Simulation summary

* Bi2O2Se in I4/mmm, Cr substituting for Bi, 1 in 10: PBEsol net spin magnetization integrated over the cell 3 μ_B